First-principles data

Formula; Space group; Case; Method; Energy relative to the P-3m1 order with 50% unlike pairs [meV/atom]
FeMo2; #164; ordered P-3m1 structure with 42% unlike-atom pairs; EAM (force field); 13.31